DFT results

Within DFT (r2SCAN), Zr4BN (space group I-4m2) is found to have a line resistivity at 8 nm linewidth and 300 K (square cross-section, r2SCAN) of 61.4 μΩ-cm. NaBa4Cd3 (space group P4/mmm) was studied in DFT (r2SCAN), where its line resistivity at 8 nm linewidth and 300 K (square cross-section, r2SCAN) equals 69.6 μΩ-cm.